* Hf3Zr2N4 (C2/m): r2SCAN meta-GGA lattice parameter along the a axis 10.62 Å, lattice constant b 3.205 Å, c-axis length 7.938 Å, calculated density 10.89 g cm⁻³, mean distance to the closest neighbouring atom 2.231 Å, conventional-cell β 119.2 degrees
* ordered ZrW0.5Mo1.5 (R-3m): HSE06 hybrid DFT electronic density of states near the Fermi level (within about 0.4 eV) 0.417 states/eV per atom
* Ta5Al3 (Fmmm), neutral tantalum vacancy (11-fold site), 32-atom cell, Al-rich: r2SCAN meta-GGA defect formation energy 2.76 eV
* WSi2O6 (C2/c): DFT (PBEsol) atomic volume 11.4 Å³ per atom